DFT results

* clean (100) surface of germanium with p(2×2) ordering of buckled dimers, C atom (in C8H13Pt; bonded to H, 2 C and Pt; one of 4 alike) of reacted Pt(MeCp)Me3 (split into C8H13Pt (on Ge) and CH3 (on Ge)), coverage 0.78 per nm²: r2SCAN ΔSCF on r2SCAN+rVV10 geometries (remark: not checked against measurements; other products may be lower) core-level C 1s binding-energy shift (relative to C bonded to H, 2 C and Pt in gaseous Pt(MeCp)Me3, a mean over 4 such atoms) -0.73 eV, initial-state part of the C 1s shift (relative to C bonded to H, 2 C and Pt in gaseous Pt(MeCp)Me3, a mean over 4 such atoms) 0.89 eV, final-state (screening) part of the C 1s shift (relative to C bonded to H, 2 C and Pt in gaseous Pt(MeCp)Me3, a mean over 4 such atoms) -1.62 eV
* hydroxyl-terminated α-Al₂O₃(0001) at a bridging OH coverage of 15.3 nm⁻², C atom (in C6H17HfN2O; bonded to 3 H and N; one of 2 alike) of the adsorbed product of the step O-Hf(NEtMe)3* + H2O → O-Hf(NEtMe)2(OH)* + HNEtMe (earlier: Hf(NEtMe)4 binds at O-H and loses NEtMe as HNEtMe), coverage 0.73 per nm²: r2SCAN ΔSCF on r2SCAN+rVV10 geometries (remark: not checked against measurements; the product may have lower forms) C 1s CLS referenced to C bonded to 3 H and N in free Hf(NMeEt)4, average of 4 like atoms -1.31 eV, initial-state part of the C 1s shift relative to C bonded to 3 H and N in gaseous Hf(NEtMe)4, a mean over 4 such atoms -0.62 eV, final-state part of the C 1s binding-energy shift vs. the mean of 4 C atoms bonded to 3 H and N in gas-phase Hf(NEtMe)4 -0.69 eV
* SiO₂/4H-SiC (polar faces), C atom (bonded to 3 Si at 1.77 to 1.78 Å; 2.1 Å from the defect's centre; 5.9 Å into the 4H-SiC from the interface at the C face (000-1) of 4H-SiC) at a Si vacancy (charge -3; spin moment 1 μB; 3.8 Å into the 4H-SiC from the interface at the C face (000-1) of 4H-SiC) in a stack: r2SCAN ΔSCF on HSE06 geometries (remark: atoms' shifts narrowly missed their lab check; one small model of the interface; the mean of any spin-split line) C 1s XPS peak shift toward higher binding energy relative to the mean line inside defect-free 4H-SiC -3.08 eV
* (101) face of alpha-cristobalite SiO₂ carrying 4.9 hydroxyls per square nanometre as single silanols, C atom (in C6H16HfN2O; bonded to 3 H and N; one of 2 alike) of the adsorbed product of the step O-Hf(NEtMe)3* + O → O-HfO(NEtMe)2* + NEtMe (earlier: Hf(NEtMe)4 binds at O-H and loses NEtMe as HNEtMe), coverage 0.61 per nm²: r2SCAN ΔSCF on r2SCAN+rVV10 geometries (remark: not checked against measurements; the product may have lower forms) C 1s CLS referenced to C bonded to 3 H and N in free Hf(NMeEt)4, average of 4 like atoms 0.50 eV, initial-state part of the C 1s shift relative to C bonded to 3 H and N in gaseous Hf(NEtMe)4, a mean over 4 such atoms 1.11 eV, final-state part of the C 1s binding-energy shift vs. the mean of 4 C atoms bonded to 3 H and N in gas-phase Hf(NEtMe)4 -0.61 eV
* hydroxylated wurtzite ZnO(101̄0) (OH_t 3.0 nm⁻², OH_br 3.0 nm⁻², H₂O 3.0 nm⁻²), C atom (in C2H3O2; bonded to 3 H and C) of reacted acetic acid (split into C2H3O2 (on Zn) and H (on O)), coverage 0.75 per nm²: HSE06 ΔSCF on r2SCAN+rVV10 geometries (remark: not checked against measurements; other products may be lower) BE(C 1s) − BE(C 1s, C bonded to 3 H and C in AcOH gas) -1.35 eV
* bare Rh(111), C atom (bonded to 3 H and O; one of 4 alike) of intact adsorbed Ti(OMe)4, coverage 1.01 per nm²: PBEsol ΔSCF on r2SCAN+rVV10 geometries (remark: not checked against measurements) core-level C 1s binding-energy shift (relative to C bonded to 3 H and O in gaseous Ti(OMe)4, after adding the adsorbate-free surface's work function) -1.27 eV
* bare β-Si3N4(0001), C atom (in C5MoO5; bonded to O and Mo, and to N of the surface; C-O 1.27 Å, C-Mo 2.06 Å, C-surface N 1.44 Å) of reacted Mo(CO)6 (split into C5MoO5 (on N and Si) and CO (on N and Si)), coverage 0.67 per nm²: PBEsol ΔSCF on r2SCAN+rVV10 geometries (remark: not checked against measurements; the surface is metastable, as it has a lower form; other products may be lower; less sure, as electrons probably drifted into a level that the hole pulls down) core-electron binding-energy shift of C 1s relative to C bonded to O and Mo in molybdenum hexacarbonyl vapour -0.71 eV
* rutile SnO₂(110) bearing terminal and bridging OH at 4.7 and 4.7 nm⁻² respectively, C atom (in CH3In; bonded to 3 H and In) of the adsorbed product of the step O-H* + O-InMe2* → (O)2InMe* + CH4 (earlier: InMe3 binds at O-H and loses Me as CH4), coverage 0.78 per nm²: PBEsol ΔSCF on r2SCAN+rVV10 geometries (remark: not checked against measurements; the product may have lower forms) ΔBE(C 1s) vs. C bonded to 3 H and In in InMe3(g) -0.10 eV
* 0.25 ML O(hcp)/Ru(0001)-(2×2), C atom (in C2H6N; bonded to 3 H and N; C-N 1.46 Å) of the adsorbed product of the step Ti(NMe2)4 → Ti(NMe2)3* + NMe2*, coverage 0.99 per nm²: PBEsol ΔSCF on r2SCAN+rVV10 geometries (remark: not checked against measurements; the product may have lower forms) core-level C 1s binding-energy shift (relative to C bonded to 3 H and N in gaseous Ti(NMe2)4, a mean over 8 such atoms, after adding the adsorbate-free surface's work function) -0.06 eV
* bare monoclinic HfO2(-111), C atom (in C2H5; bonded to 3 H and C) of the adsorbed product of the step GaEt3 → GaEt2* + Et*, coverage 0.76 per nm²: HSE06 ΔSCF on r2SCAN+rVV10 geometries (remark: not checked against measurements; the product may have lower forms) C 1s CLS (zero at C attached to 3 H and C in gas-phase Et3Ga) -1.01 eV
* uncovered (110) face of tungsten, C atom (in CH3N; bonded to 3 H and N) of the adsorbed product of the step NMe2* → NMe* + CH3* (earlier: NMe2 is adsorbed alone), coverage 0.88 per nm²: r2SCAN ΔSCF on r2SCAN+rVV10 geometries (remark: not checked against measurements; the product may have lower forms) core-level C 1s binding-energy shift (relative to C bonded to 3 H and N in gaseous HNMe2, after adding the adsorbate-free surface's work function) -1.26 eV, initial-state part of the C 1s shift (relative to C bonded to 3 H and N in gaseous HNMe2, after adding the adsorbate-free surface's work function) 1.35 eV, final-state (screening) part of the C 1s shift (relative to C bonded to 3 H and N in gaseous HNMe2, after adding the adsorbate-free surface's work function) -2.61 eV
* uncovered (111) face of copper, C atom (bonded to 3 H and N; one of 2 alike) of intact adsorbed AlH3(NEtMe2), coverage 1.14 per nm²: r2SCAN ΔSCF on r2SCAN+rVV10 geometries (remark: not checked against measurements; at best metastable, as a reacted form is lower; the hole is probably overscreened in this small cell; a charge-transfer final state, so the main line may lie higher) core-level C 1s binding-energy shift (relative to C bonded to 3 H and N in gaseous AlH3(NEtMe2), after adding the adsorbate-free surface's work function) 0.01 eV, final-state (screening) part of the C 1s shift (relative to C bonded to 3 H and N in gaseous AlH3(NEtMe2), after adding the adsorbate-free surface's work function) -1.36 eV